crystal  space group  system  method  result  expt.
Mg₂SbBr  R3̄m, #166  -  PET-OMat-S (machine-learned potential)  lowest optical phonon at the zone centre (negative if imaginary) -55.89 cm⁻¹  -
GeSi₅  Imm2, #44  -  Tersoff (force field)  lowest optical phonon at the zone centre (negative if imaginary) 169.0 cm⁻¹  -
YSc₂Al₃N₆  C2/m, #12  (001) plane strained biaxially by +2%, remaining dimensions unchanged  DFT (PBEsol)  lowest optical phonon at the zone centre (negative if imaginary) -159.0 cm⁻¹; mean electronic relative permittivity 8.110; long-wavelength refractive index (mean over directions) 2.848  -
PbFCl  F4̄3m, #216  -  PET-OMAD-S (machine-learned potential)  lowest optical phonon at the zone centre (negative if imaginary) 34.02 cm⁻¹  -
wurtzite cadmium telluride  P6₃mc, #186  -1% (0001) biaxial strain  SevenNet-0 (machine-learned potential)  lowest optical phonon at the zone centre (negative if imaginary) 29.78 cm⁻¹  -
cubic HfO2  Fm-3m  -  DFT (PBEsol)  lowest optical phonon at the zone centre (negative if imaginary) 248.2 cm⁻¹; mean electronic relative permittivity 5.314  HfO2 (phase not stated): electronic permittivity = 4 (refractive index squared)
yttrium orthoaluminate  Imma, #74  -  MACE-MPA-0 (machine-learned potential)  lowest optical phonon at the zone centre (negative if imaginary) 91.13 cm⁻¹  -
half-Heusler hafnium nickel tin  F4̄3m, #216  uniaxially strained by -1.5% along [111]  DFT (PBE)  lowest optical phonon at the zone centre (negative if imaginary) 166.3 cm⁻¹  -
Mo₂PtAg  Pmm2, #25  -  EAM (force field)  lowest optical phonon at the zone centre (negative if imaginary) 52.77 cm⁻¹  -
wurtzite indium arsenide  P6₃mc, #186  -  DFT (PBEsol)  lowest optical phonon at the zone centre (negative if imaginary) 36.01 cm⁻¹  -
GeSiO₄  Cmmm, #65  (001) plane strained biaxially by +1.6%, remaining dimensions unchanged  rigid-ion Morse (force field)  lowest optical phonon at the zone centre (negative if imaginary) 177.2 cm⁻¹  -
YSc₂N₃  C2/m, #12  -  DFT-LDA  lowest optical phonon at the zone centre (negative if imaginary) 175.5 cm⁻¹  -
PdNi3Ge2Si2  Pm  -  PET-OMat-S (machine-learned potential)  lowest optical phonon at the zone centre (negative if imaginary) 112.4 cm⁻¹  -
Mg₂ZnO₃  P3̄m1, #164  under uniaxial strain of +1.6% in the [0001] direction, other dimensions fixed  DFT (PBEsol)  lowest optical phonon at the zone centre (negative if imaginary) 129.0 cm⁻¹; mean electronic relative permittivity 3.827; long-wavelength refractive index (mean over directions) 1.956; birefringence (extraordinary less ordinary index) -0.012  -
SiGe  P6̄m2, #187  -1.5% (101̄0) biaxial strain  PET-OMat-S (machine-learned potential)  lowest optical phonon at the zone centre (negative if imaginary) 69.99 cm⁻¹  -
LiSi2  P-3m1  -  DFT (PBE)  lowest optical phonon at the zone centre (negative if imaginary) 170.1 cm⁻¹  -
HfTiSO  P3m1, #156  cell parameters taken from HfZrSO  SevenNet-0 (machine-learned potential)  lowest optical phonon at the zone centre (negative if imaginary) 65.59 cm⁻¹  -
AgBiPCl  -  two-dimensional (2D) nanosheet, ε_biax = -1% in plane  r2SCAN meta-GGA  lowest optical phonon at the zone centre (negative if imaginary) 26.94 cm⁻¹  -
RuAl₂  I4/mmm, #139  uniaxially strained by -1% along [100]  SevenNet-0 (machine-learned potential)  lowest optical phonon at the zone centre (negative if imaginary) 153.6 cm⁻¹  -
MgZn₅STe₅  P3m1, #156  -  PET-MAD-S 1.6 (machine-learned potential)  lowest optical phonon at the zone centre (negative if imaginary) 24.92 cm⁻¹  -
HgBa₂CuO₄  P4/mmm, #123  +3% (001) biaxial strain  MACE-MPA-0 (machine-learned potential)  lowest optical phonon at the zone centre (negative if imaginary) 30.85 cm⁻¹  -
Al₂PAs  P3m1, #156  -  DFT-LDA  lowest optical phonon at the zone centre (negative if imaginary) 49.14 cm⁻¹; mean electronic relative permittivity 8.864; long-wavelength refractive index (mean over directions) 2.977; birefringence (extraordinary less ordinary index) 0.000  -
antifluorite Li2Te  Fm-3m  +2.25% uniaxial strain along [001], other dimensions held  PET-MAD-S 1.6 (machine-learned potential)  lowest optical phonon at the zone centre (negative if imaginary) 236.6 cm⁻¹  -
NiBr2  R-3m  +2.4% biaxial strain in the (0001) plane  CHGNet 0.3.0+D3(BJ) (machine-learned potential)  lowest optical phonon at the zone centre (negative if imaginary) 50.82 cm⁻¹  -